Calculated properties

| formula | case | theory | remark | result |
|---|---|---|---|---|
| Si0.5Ge0.5(100)(2×1) with one F per dimer atom | etch step F(g) → F (on the site's own Si), with the surface's Ge-Si (the named bond) parted (the first reaction of F• near the Si-Ge dimer bond of (*Ge)2(*GeF)SiF), one Si at the site coordinated before the step to F at 1.59 Å and Ge at 2.38, 2.39 and 2.46 Å, 1.22 nm² simulation cell | rev-vdW-DF2//r2SCAN+rVV10 | r2SCAN+rVV10 missed its lab check on barriers; a barrierless path may exist; a lower path may exist; another bond may react more easily; its electronic state is in doubt; one random arrangement of the alloy; semilocal DFT tends to lower or remove radicals' barriers; the etchant has already bound at the start; the saddle may be that of another motion | activation barrier (from the start of the path) 0.29 eV; transition-state energy (relative to the separated reactants) -3.06 eV |
| otherwise H-terminated Si(001)-(2×1) with rebonded SB steps | reaction Si2H6(g) → SiH3* + SiH3* (dissociative adsorption) at the two atoms of the upper terrace's last dimer (bare Si and bare Si), 4.73 nm² slab cell | r2SCAN+rVV10 | this method missed its lab check on barriers | activation barrier (from the adsorbed state) 0.48 eV; transition-state energy (relative to the separated reactants) 0.14 eV; reverse barrier 2.67 eV; overall barrier (largest rise from any state to a later one) 0.48 eV |
| alpha-cristobalite SiO2 (101) surface, single silanol coverage 4.9 /nm² | reaction O-SiMe3* + Al2Me6 → O-Al2Me5* + SiMe4 (inhibitor's displacement; following O-H* + SiMe3(NMe2) → O-SiMe3* + HNMe2; the grafted Si is bonded to one O of the surface), 1.63 nm² slab cell | ωB97M-V//r2SCAN+rVV10 | not checked against measurements; a higher saddle may lie on the way | activation barrier (from the adsorbed state) 2.11 eV; transition-state energy (relative to the separated reactants) 1.26 eV; reverse barrier (from the adsorbed products) 2.29 eV; overall barrier (largest rise from any state to a later one, desorption included) 2.11 eV |